Compound	System	Functional	Remark	Result
bare W(110)	HfCl4 adsorbed on a full inhibitor layer of pentanenitrile (bound by BuCN → C5H8N* + ½ H2; 2.7 per nm²), 1.48 nm² cell	r2SCAN+rVV10	it binds more strongly between the inhibitors	shortest distance from the molecule's Cl to an inhibitor's H 2.88 Å; height of the precursor's Hf above the undisturbed layer's top heavy atom 2.5 Å; net Bader charge of the adsorbed molecule -0.03 e
amorphous Al2O3 with 7.2 OH per 100 Å² of surface	MoOCl4 adsorbed on a full inhibitor layer of ethanol (bound by EtOH + OH* → C2H5O* + H2O; 5.4 per nm²), 1.11 nm² supercell	r2SCAN+rVV10	one patch of a glass that a learned potential made; the slab has a lower form	shortest distance from the molecule's Cl to an inhibitor's H 2.84 Å; height of the precursor's Mo above the undisturbed layer's top heavy atom 0.8 Å; net Bader charge of the adsorbed molecule -0.23 e
pristine (100) surface of TiN	ZrCl4 adsorbed on a full inhibitor layer of butanethiol (bound by BuSH → C4H9S* + ½ H2; 5.6 per nm²), less one molecule per cell,, 1.78 nm² supercell	r2SCAN+rVV10	its electronic state is in doubt; the reference layer relaxed to a lower form	shortest distance from the molecule's Cl to an inhibitor's H 2.84 Å; height of the precursor's Zr above the undisturbed layer's top heavy atom 2.4 Å; net Bader charge of the adsorbed molecule 0.00 e
clean (0001) surface of ruthenium	MoO2Cl2 adsorbed on a full inhibitor layer of butanethiol (bound by BuSH → C4H9S* + ½ H2; 5.7 per nm²), less one molecule per cell,, 1.57 nm² supercell	r2SCAN+rVV10	it binds more strongly between the inhibitors; the adsorbed precursor is ionized, so this holds only at about one per cell	shortest distance from the molecule's Cl to an inhibitor's H 2.76 Å; height of the precursor's Mo above the undisturbed layer's top heavy atom 0.0 Å; net Bader charge of the adsorbed molecule -0.59 e